formula	space group	case	functional	result
cristobalite-type boron arsenate	I-4, #82	(100) facet, outermost layer O, subsurface O	r2SCAN meta-GGA	filled surface-state level above E_v 1.31 eV; mean of the two principal surface stresses (tension positive) 0.2 N/m
trigonal NiMgBaF6	P-31c, #163	(10-12) facet, outermost layer 4 F, subsurface MgNi	r²SCAN+U	filled surface-state level above E_v 0.38 eV; energy of the lowest unoccupied surface state below the CBM 0.53 eV; mean of the two principal surface stresses (tension positive) 0.7 N/m
Na2Li2B2O5	Cmcm	(110) surface, ending in half a plane of Na over Na	r2SCAN meta-GGA	filled surface-state level above E_v 0.43 eV; energy of the lowest unoccupied surface state below the CBM 1.32 eV; mean of the two principal surface stresses (tension positive) -0.3 N/m
rhombohedral Ta4Li2O11	R-3c, #167	(10-14) facet, outermost layer O (out of TaO2), subsurface Li, TaO (out of TaO2) and O	r2SCAN meta-GGA	filled surface-state level above E_v 0.34 eV; mean of the two principal surface stresses (tension positive) 0.0 N/m